Mn substituting for Nb in L12 NbRu3 (Pm-3m) (1 in 8) was studied in DFT-LDA, where its mean density of states in a window of roughly ±0.4 eV centred on EF equals 1.102 states/eV per atom, its degree of spin polarisation around EF equals 0.32 % and its largest local spin magnetic moment μ_spin equals 0.304 μB.
A neutral O vacancy (5-fold site) in Ca5Bi3O12 (P-62m) (40-atom cell) was studied in r2SCAN meta-GGA, where its mean density of states in a window of roughly ±0.4 eV centred on EF equals 0.076 states/eV per atom.
Within DFT (PBEsol), neutral antisite Pt on the La sublattice (Pt_La) (next to 2 Pt, 1 S and 3 Se) in La₆PtS₂Se₃ (P1̄) (36 atoms/cell) is found to have a mean density of states in a window of roughly ±0.4 eV centred on EF of 0.542 states/eV per atom.
A 2D sheet of CNb₂SSe was studied in HSE06 hybrid DFT, where its mean density of states in a window of roughly ±0.4 eV centred on EF equals 0.227 states/eV per atom.
Within r2SCAN+D3(BJ)-ATM, neutral antisite Cu on the Ag sublattice (Cu_Ag) in AgCuInY (F4̄3m) (32 atoms/cell) is found to have a mean density of states in a window of roughly ±0.4 eV centred on EF of 0.344 states/eV per atom.
An In atom occupying a Ti lattice site (In_Ti) in AgTi₂ (I4/mmm) (on 1 of 18 sublattice sites) was studied in optPBE-vdW, where its mean density of states in a window of roughly ±0.4 eV centred on EF equals 0.851 states/eV per atom.
Within DFT (PBEsol), a neutral vacancy on the In sublattice (V_In) (next to 4 P) in GaIn₃P₂Sb₂ (R3m) (32 atoms/cell) is found to have a mean density of states in a window of roughly ±0.4 eV centred on EF of 0.273 states/eV per atom.
Within r2SCAN meta-GGA, FeCo4Pt5 (Pmmm) is found to have a mean density of states in a window of roughly ±0.4 eV centred on EF of 0.752 states/eV per atom, a degree of spin polarisation around EF of -60.93 % and a largest local spin magnetic moment μ_spin of 3.342 μB.